A neutral H interstitial in HfSnO4 (P-421m) (24-atom cell, from the pure elements) was studied in r²SCAN, where its formation energy equals 1.85 eV.
Mo2Y5S12 (No. 12) was studied in r²SCAN, where its calculated band gap equals 0.00 eV.
Within HSE06, Al6NiRhCo4 (No. 44) is found to have a density of states within about 0.4 eV of the Fermi level of 0.292 states/eV per atom, a spin polarisation near the Fermi level of -2.67 % and a largest spin moment on one atom of 1.331 μB.
The point defect Si_C (next to 3 Ta and 3 Zr) in TaZr2C2N (No. 156) (1 of 8 replaced) was studied in optB88-vdW, where its density of states within about 0.4 eV of the Fermi level equals 0.260 states/eV per atom.
The point defect Cl_S in In6Se5S (No. 156) (1 of 4 replaced) was studied in MS1 (remark: doubtful: it includes the strain energy of another functional's geometry), where its substitution energy equals 0.72 eV.
The point defect Ge_Si^× (3-fold site) in Si6C5Ge (No. 21) (simulation box of 72 atoms) was studied in r²SCAN, where its mean outward shift of the defect site's first shell of neighbours equals 0.074 Å and its largest shift of a host atom equals 0.080 Å.
Within HISS, HfS3 (No. 11) is found to have a calculated widest gap near the Fermi level of 2.372 eV and a calculated gap between filled and empty levels of 2.372 eV. Experimentally, it has an optical gap of 2.8 eV (ZrSe3 type, optical absorption).
The (100) facet of Co2YSi2 (No. 139) (t_film = 5.7 Å) was studied in MS-B86bl, where its work function equals 4.00 eV.
C substituting for O in ilmenite CdSnO3 (R-3) (1 in 24) was studied in r²SCAN (remark: doubtful), where its largest spin moment on one atom equals 1.079 μB.
The point defect Sn_Ga^× in SnGaInAu3 (No. 11) (relative to the pure elements, supercell of 24 atoms) was studied in GGA-PBEsol, where its formation energy equals 0.27 eV.
Within HSE06, a (10-10) film of Hf6ZnSn2 (about 13 Å thick (on the ordered crystal's own axes), with Sb for the outermost Sn) is found to have a calculated band gap of 0.00 eV.
Within r²SCAN, the (110) facet of TiZr2HfN4 (No. 99) (t_film = 9.0 Å) is found to have a work function of 2.00 eV.
Within TM, a (100) thin film of Rh8Cr (≈8-Å-thick layer, film plane {110} in the underlying cubic frame, outermost Rh exchanged for Au) (remark: doubtful) is found to have a work function of 5.02 eV.
A neutral Al vacancy (next to 1 N) in Al5NP4 (I-4) (30-atom cell) was studied in GGA-PBEsol, where its net spin moment of the cell equals 0.999 μB and its largest spin moment on one atom equals 0.165 μB.
The point defect Va_Te^× in ullmannite-type BiIrTe (simulation box of 48 atoms) was studied in r2SCANh, where its calculated widest gap near the Fermi level equals 0.594 eV and its calculated gap between filled and empty levels equals 0.594 eV.
Al2RuCo3Nb4 (No. 5) was studied in GGA-PBEsol, where its formation energy equals -0.24 eV/atom.